{"formula": "LuPb2SbO6", "sg": "C2/m", "case": "neutral O_i defect, 30-atom supercell, referenced to the pure elements", "xc": "DFT-PBEsol", "remark": "doubtful: the cell's symmetry or starting geometry may have kept it from a lower structure", "defect formation energy [eV]": 2.74}
{"formula": "Ga3Al4P6As", "sg": "R3m", "case": "neutral V_Al defect (site 4 of 4), 42-atom supercell, referenced to the pure elements", "xc": "DFT-HSE06", "remark": "doubtful: it includes the strain energy of another functional's geometry", "defect formation energy [eV]": 5.69}
{"formula": "Hf4Fe", "case": "(100)-oriented film, thickness of about 12 Å, with substitution of the outermost Hf by Sc", "xc": "DFT-PBEsol", "calculated band gap [eV]": 0.00}
{"formula": "two-layer pseudowollastonite (CaSiO3)", "sg": "C2/c", "xc": "DD-r2SCANH", "calculated largest gap near E_F [eV]": 8.658, "calculated energy of the lowest unoccupied state relative to the highest occupied state [eV]": 8.658}
{"formula": "PdAu2In6", "sg": "Immm", "case": "(001) surface, 6.9 Å film", "xc": "DFT-r2SCAN", "calculated band gap [eV]": 0.00}
{"formula": "NiAu3As8", "sg": "R-3", "xc": "DFT-HSE06", "bulk modulus [GPa]": 109}
{"formula": "wurtzite InN", "sg": "P63mc", "case": "Mn substituting for In, 1 in 18", "xc": "DFT-PBEsol", "remark": "doubtful: the moment doesn't fit the electron count, so bands are partly filled on this k-mesh", "calculated energy of the lowest unoccupied state relative to the highest occupied state [eV]": 0.000}
{"formula": "Bi12As4SbS23", "sg": "Cm", "xc": "DFT (LDA)", "calculated largest gap near E_F [eV]": 0.712, "calculated energy of the lowest unoccupied state relative to the highest occupied state [eV]": 0.000}
{"formula": "SrAgAl2Si", "sg": "Imm2", "xc": "PET-OMat-S (machine-learned potential)", "ΔH_f [eV atom⁻¹]": -0.31}
{"formula": "Nb8Ru", "sg": "I4/mmm", "case": "(101) face, 12.3 Å thick", "xc": "DFT-PBEsol", "density of states N(E) averaged over approximately E_F ± 0.2 eV [states/eV per atom]": 0.928}
{"formula": "AgCu4Bi", "sg": "F-43m", "case": "Pt_Ag defect, on 1 of 4 sublattice sites", "xc": "DFT-r2SCAN", "a-axis lattice constant [Å]": 7.095, "doped-site bond distance d_avg, averaged over the 16 nearest neighbours [Å]": 2.949, "change in average atomic volume [%]": -0.987}
{"formula": "RaCd2Sb2", "sg": "P-3m1", "case": "(10-11) surface, 11.1 Å film", "xc": "DFT-HSE06", "VBM depth below vacuum [eV]": 3.88}
{"formula": "LaPtAs", "sg": "P-6m2", "case": "Hf substituting for La, 1 in 12", "xc": "rSCAN", "density of states N(E) averaged over approximately E_F ± 0.4 eV [states/eV per atom]": 0.358}
{"formula": "Mn4FeNi5", "sg": "C2/m", "case": "(110) face, 7.7 Å thick", "xc": "DFT (LDA)", "remark": "doubtful: it includes the strain energy of another functional's geometry", "E_surf [J/m2]": 2.67}
{"formula": "Pd6Cu6InSn2", "sg": "C2/m", "xc": "PET-MAD-S 1.6 (machine-learned potential)", "ΔH_f [eV atom⁻¹]": -0.23}
{"formula": "Mg8Bi", "sg": "I4/mmm", "case": "(100) face, 14.6 Å thick", "xc": "WC", "work function [eV]": 2.91}